DFT results

LDA on r2SCAN+rVV10 geometries gives a slab model of the tetragonal Hf0.5Zr0.5O2 (101) surface (P42/nmc, free-standing, 6 cation layers) (indexed on a 3.6 × 3.6 × 5.2 Å cell, Hf and Zr in alternate planes, bare, doped with 1 Ca for Hf and 1 O vacancy per 45 Å² cell, dopants in the outermost cation layer) (remark: the same calculation in r2SCAN+rVV10 missed its lab check; the doped film is only metastable; the doped film is only metastable with the dopants in the middle; includes a rearrangement of a face with the dopants in the middle) an energy change on moving Ca from the film's middle to the site, negative if favorable of -1.433 eV per Ca.